{"compound": "Ti4AuAlN2", "space_group": "P-6m2", "method": "DFT (r2SCAN)", "average interband ε₂ between 800 and 2500 nm": 45}